Q: What does r2SCAN give for the nearest metal to an H on metal at interstitial H (charge -1) in a-InZnO (In:Zn = 1:2) (remark: such values missed their lab check, which had only other elements; a learned potential made the glass; most sites probably have a lower form)?
A: The size of the quadrupole coupling C_Q of ¹¹⁵In (mean over 4 sites where that is In) is 217 MHz, the size of the quadrupole coupling C_Q of ¹¹⁵In (lowest of 4 sites where that is In) is 179 MHz, the size of the quadrupole coupling C_Q of ¹¹⁵In (highest of 4 sites where that is In) is 248 MHz and the scatter (1σ) of the size of the quadrupole coupling C_Q of ¹¹⁵In (over 4 sites where that is In) is 31 MHz.

Task: estimate the HSE06 on r2SCAN geometries result for an O atom (bonded to 2 Ga and 1 Zn; 3.17 Å from the defect) at interstitial H (charge -1; as H on metal; nearest metals Zn at 1.6 Å, Ga at 2.1 Å, Ga at 2.4 Å, Zn at 3.0 Å and Zn at 3.1 Å) in amorphous Ga-Zn oxide (Ga:Zn = 1:1) (remark: such values missed their lab check; a learned potential made the glass; usually not the lowest form at this charge).
Answer: quadrupole coupling C_Q of ¹⁷O 5.83 MHz